- InSe (0001) [P-6m2]/rhombohedral CdCl2 (0001) heterointerface: r2SCAN+rVV10 with HSE06 band edges band offset VBM(InSe) − VBM(CdCl2) 3.25 eV, band offset CBM(InSe) − CBM(CdCl2) -0.513 eV
- WSi2N4 on PbFI: r2SCAN+rVV10 E_bind 14.3 meV/Å², vertical distance between the layers 3.56 Å, interface dipole energy -0.00578 eV